Computed values

According to r2SCAN+U, the (100) surface of LuV2O6 (P-1) (ending in O over O and V) has a surface energy σ of 0.81 J/m2. At the HSE06 level, Si migration by the interstitial mechanism in AlAs (F-43m) (zinc-blende, charge +2) (remark: At the highest saddle the closed shell isn't the lowest electronic state) shows a 3D migration barrier of 1.41 eV. According to r2SCAN with HSE06 band edges, interstitial In in InTa(PO4)2(SO4) (Cc) (remark: further charges may be stable) has a trap level Et − Ev (+/3+) of 1.67 eV and a trap depth Ec − Et (+/3+) of 3.37 eV. At the r2SCAN+rVV10 level, the (20-1) surface of monoclinic NbTe2 (C2/m) (ending in Te over Te and Te) shows a cleavage energy of 29.2 meV Å⁻² and a mean in-plane tensile surface stress of 0.5 N/m. At the r2SCAN+U level, the Fe2GdBaO5(201) surface (Pmma, #51) (a half layer of Ba termination above 2 O) shows a mean in-plane tensile surface stress of 2.1 N/m. According to r2SCAN, the (10-11) surface of PrNi5 (P6/mmm) (ending in Ni over Ni and Ni) has a work function of 4.27 eV. According to r2SCAN with HSE06 band edges, a P substitutional on S (P(S)) in sulvanite-type copper tantalum sulfide (remark: further charges may be stable) has an unpaired electron count at charge 0 of 1 and an unpaired electron count at charge -1 of 0.00. At the HSE06 level, a complex of a substitutional Zn impurity and a substitutional C impurity (Zn(Si)–C(Si)) in elemental silicon shows an Eb (> 0 is attractive) for p-type limit, EF = Ev of 0.71 eV, an Eb (> 0 is attractive) for EF = Ev + Eg/2 of 0.67 eV, an Eb (> 0 is attractive) for n-type limit, EF = Ec of 0.64 eV and an Eb (> 0 is attractive) for neutral defects of 0.71 eV.